Relaxed structures from a DFT study of these cases:
- the reaction Zr* + CH3CN(g) → Zr(CH3CN)* at a top Zr atom (originally bonded to 6 F; already out on the surface, 6.4 Å from its lattice site) on fluorinated monoclinic ZrO2(-111), with 18.0 F per nm²
- the reaction Zr(CH3CN)* + 4 F* → Zr vacancy + ZrF4(CH3CN)(g) at a top Zr atom (originally bonded to 6 F; already out on the surface, 6.4 Å from its lattice site) on fluorinated monoclinic ZrO2(-111), with 18.0 F per nm²
- the reaction Zr* + 4 F* → Zr vacancy + ZrF4(g) at a top Zr atom (originally bonded to 6 F; already out on the surface, 6.4 Å from its lattice site) on fluorinated monoclinic ZrO2(-111), with 18.0 F per nm²
- the reaction Zr* + 4 F* + CH3CN(g) → Zr vacancy + ZrF4(CH3CN)(g) at a top Zr atom (originally bonded to 6 F; already out on the surface, 6.4 Å from its lattice site) on fluorinated monoclinic ZrO2(-111), with 18.0 F per nm²
- a top Zr atom (originally bonded to 6 F; already out on the surface, 6.4 Å from its lattice site) carrying 1 CH3CN on fluorinated monoclinic ZrO2(-111), with 18.0 F per nm²

They can include metastable forms and reference structures, such as a clean host or a free molecule. Learned potentials proposed many of the starting structures, and made any amorphous part.

A slab (C2F48H3NO48Zr36), relaxed in r2SCAN+rVV10 with the first 48 atoms held:
138
Lattice="11.9703 0 0 -4.9808 11.1149 0 0 0 30" pbc="T T F"
F 9.416 1.998 6.005
F 3.769 5.708 6.004
F -1.879 9.416 6
F 6.556 1.361 6.582
F 0.907 5.067 6.582
F 7.224 8.771 6.582
F 2.499 2.951 6.812
F 8.819 6.657 6.812
F 3.168 10.36 6.813
F -0.054 2.424 6.918
F 6.268 6.127 6.92
F 0.618 9.832 6.919
F 1.662 0.015 7.116
F 7.983 3.722 7.116
F 2.332 7.427 7.116
F 10.669 0.321 7.457
F 5.018 4.027 7.457
F -0.633 7.733 7.457
Zr 9.733 2.516 7.792
Zr 4.082 6.221 7.793
Zr -1.568 9.925 7.79
O 4.276 0.652 7.855
O -1.375 4.358 7.854
O 4.945 8.062 7.856
Zr 6.382 0.217 8.083
Zr 0.73 3.923 8.081
Zr 7.05 7.628 8.082
Zr 3.832 2.529 8.253
Zr -1.818 6.235 8.253
Zr 4.502 9.94 8.254
F 8.421 0.907 8.529
F 2.77 4.612 8.528
F -2.88 8.319 8.529
Zr 0.496 0.382 8.725
Zr 6.815 4.087 8.724
Zr 1.165 7.793 8.724
F 1.828 2.098 8.913
F 8.149 5.802 8.914
F 2.499 9.507 8.915
O 5.924 2.207 8.965
O 0.273 5.912 8.964
O 6.593 9.617 8.966
O -0.662 2.122 9.224
O 5.658 5.827 9.225
O 0.008 9.533 9.225
O 8.57 3.279 9.473
O 2.92 6.984 9.473
O -2.73 10.69 9.473
O 3.832 2.966 10.219
O -1.807 6.659 10.208
O 4.533 10.406 10.192
O 6.65 0.254 10.496
O 0.999 3.88 10.54
O 7.359 7.65 10.53
O 0.23 0.295 10.833
O 6.559 4.011 10.83
O 0.882 7.728 10.833
Zr 5.539 2.038 11.11
Zr 6.222 9.404 11.114
Zr -0.081 5.721 11.155
O 4.925 7.864 11.229
O 4.231 0.474 11.293
Zr -0.266 2.348 11.301
O -1.389 4.132 11.335
Zr 6.041 6.071 11.319
Zr 0.376 9.788 11.334
Zr 2.938 7.223 11.536
Zr -2.692 10.963 11.525
Zr 8.621 3.571 11.552
O 4.096 5.438 11.586
O -1.573 9.14 11.604
Zr 8.423 0.169 11.728
O 9.744 1.736 11.651
Zr -2.833 7.537 11.796
Zr 2.776 3.897 11.862
O 2.418 9.363 12.015
O 1.77 1.869 12.148
O 8.089 5.622 12.08
O 1.692 5.674 12.198
O 7.299 1.969 12.335
O -4.001 9.368 12.382
O 4.593 2.965 12.722
O -1.158 6.543 12.728
O 5.144 10.275 12.675
F -0.186 2.671 13.415
O 6.032 6.368 13.402
O 0.466 10.234 13.416
O 3.455 7.675 13.569
O -2.34 11.006 13.632
O 8.781 3.731 13.672
O 8.143 0.079 13.937
O 2.469 3.643 13.981
O -3.227 7.443 13.961
F 0.765 7.732 14.071
Zr 2.18 9.238 14.108
Zr 7.781 5.491 14.202
O 0.142 0.14 14.319
Zr 1.488 1.693 14.277
Zr 7.819 2.158 14.533
Zr -3.559 9.485 14.529
F 6.25 8.819 14.587
Zr 5.203 10.789 14.607
Zr 4.615 3.339 14.683
F 5.781 1.405 14.767
O 6.559 3.837 14.785
F 0.315 5.298 14.809
Zr -1.117 6.966 14.774
F 9.882 1.648 14.941
Zr 4.813 7.087 14.947
O 4.124 5.266 15.006
F 3.468 1.621 15.119
O -1.577 8.955 15.074
Zr -0.672 10.748 15.134
F 3.883 9.283 15.432
F -2.482 5.568 15.489
Zr 2.082 4.912 15.782
F 6.751 6.326 15.784
F 1.175 9.778 15.806
F 1.037 2.849 15.881
F 2.618 6.928 15.944
F -2.919 10.98 15.941
F 7.793 1.842 16.432
F 3.513 3.541 16.527
F -0.319 7.082 16.537
F 7.857 8.789 16.536
F 5.772 10.51 16.616
F 5.137 7.756 16.914
F 4.539 0.115 16.983
F 1.519 4.983 17.579
Zr 6.448 9.03 18.015
H 1.415 8.574 18.2
H 1.388 10.346 18.294
C 1.756 9.438 18.779
C 3.188 9.443 18.815
N 4.339 9.433 18.832
F 6.886 7.554 19.107
F 7.214 10.4 19.06
H 1.362 9.377 19.794

A slab (C2F48H3NO48Zr36), relaxed in r2SCAN+rVV10 with the first 48 atoms held:
138
Lattice="11.9703 0 0 -4.9808 11.1149 0 0 0 30" pbc="T T F"
F 9.416 1.998 6.005
F 3.769 5.708 6.004
F -1.879 9.416 6
F 6.556 1.361 6.582
F 0.907 5.067 6.582
F 7.224 8.771 6.582
F 2.499 2.951 6.812
F 8.819 6.657 6.812
F 3.168 10.36 6.813
F -0.054 2.424 6.918
F 6.268 6.127 6.92
F 0.618 9.832 6.919
F 1.662 0.015 7.116
F 7.983 3.722 7.116
F 2.332 7.427 7.116
F 10.669 0.321 7.457
F 5.018 4.027 7.457
F -0.633 7.733 7.457
Zr 9.733 2.516 7.792
Zr 4.082 6.221 7.793
Zr -1.568 9.925 7.79
O 4.276 0.652 7.855
O -1.375 4.358 7.854
O 4.945 8.062 7.856
Zr 6.382 0.217 8.083
Zr 0.73 3.923 8.081
Zr 7.05 7.628 8.082
Zr 3.832 2.529 8.253
Zr -1.818 6.235 8.253
Zr 4.502 9.94 8.254
F 8.421 0.907 8.529
F 2.77 4.612 8.528
F -2.88 8.319 8.529
Zr 0.496 0.382 8.725
Zr 6.815 4.087 8.724
Zr 1.165 7.793 8.724
F 1.828 2.098 8.913
F 8.149 5.802 8.914
F 2.499 9.507 8.915
O 5.924 2.207 8.965
O 0.273 5.912 8.964
O 6.593 9.617 8.966
O -0.662 2.122 9.224
O 5.658 5.827 9.225
O 0.008 9.533 9.225
O 8.57 3.279 9.473
O 2.92 6.984 9.473
O -2.73 10.69 9.473
O 3.84 2.956 10.206
O -1.818 6.663 10.202
O 4.53 10.38 10.208
O 6.658 0.237 10.508
O 0.985 3.875 10.501
O 7.347 7.67 10.55
O 0.239 0.301 10.835
O 6.55 4.003 10.835
O 0.867 7.722 10.825
Zr 5.579 2.013 11.093
Zr -0.09 5.711 11.12
Zr 6.196 9.434 11.157
O 4.245 0.464 11.295
Zr -0.29 2.346 11.28
O -1.396 4.143 11.346
Zr 6.03 6.07 11.33
O 4.928 7.858 11.259
Zr 0.382 9.776 11.35
Zr 2.934 7.224 11.533
Zr -2.675 10.965 11.526
O 9.736 1.744 11.572
Zr 8.604 3.562 11.57
O 4.095 5.414 11.582
O -1.579 9.146 11.611
Zr 8.436 0.172 11.77
Zr 2.76 3.891 11.791
Zr -2.876 7.564 11.779
O 2.418 9.32 12.016
O 1.798 1.868 12.142
O 8.061 5.637 12.089
O 1.686 5.665 12.151
O 7.308 1.968 12.348
O -3.985 9.411 12.413
O 4.542 2.897 12.678
O -1.19 6.585 12.682
O 5.178 10.321 12.735
F -0.114 2.712 13.358
O 5.96 6.296 13.445
O 0.458 10.206 13.448
O 3.462 7.578 13.567
O 8.775 3.747 13.672
O -2.298 11.062 13.703
O 8.083 0.009 13.865
O -3.235 7.443 13.937
O 2.493 3.735 13.951
F 0.802 7.649 14.012
Zr 2.212 9.214 14.111
Zr 1.493 1.722 14.247
Zr 7.765 5.46 14.213
F 0.139 5.103 14.326
F 9.978 1.702 14.401
O 0.201 0.163 14.467
Zr 4.605 3.326 14.567
O 6.493 3.821 14.568
Zr -1.103 6.898 14.64
F 6.282 8.794 14.613
Zr -3.546 9.47 14.571
Zr 7.908 2.141 14.666
Zr 5.172 10.821 14.742
F 5.816 1.422 14.925
Zr 4.78 7.001 15.004
O -1.489 8.856 15.089
Zr -0.661 10.713 15.187
O 4.046 5.131 15.332
F 3.424 1.766 15.354
F 3.937 9.192 15.399
Zr 1.83 5.126 15.535
F -2.466 5.615 15.499
F 1.003 2.968 15.789
F 6.714 6.241 15.818
F 1.163 9.674 15.818
F 2.628 7.036 15.856
F 8.738 0.586 16.093
F -2.743 10.79 16.051
F 0.173 6.429 16.253
F 8.096 2.997 16.379
F 7.959 8.614 16.532
F 5.986 10.381 16.64
F 4.662 0.143 17.008
F 5.128 7.716 16.96
F 2.104 4.649 17.333
Zr 6.561 8.87 18.022
H 1.708 10.634 18.043
H 7.671 0.959 18.371
C 2.422 11.081 18.739
C 3.612 10.284 18.805
N 4.573 9.654 18.858
F 6.899 7.346 19.09
F -4.527 10.156 19.091
H 6.949 0.041 19.728
